cubic Al (Fm-3m), (111) cleavage through a layer of substitutional Pt on Al sites, platinum sheet concentration 3.63/nm², equivalent to 1 in every 4 primitive planar cells, neutral supercell, split at an interlayer distance of 2.30 Å by r²SCAN+rVV10 on r²SCAN geometries (remark: not checked against measurements) => relaxed W_sep (total for the two surfaces) 2.22 J/m²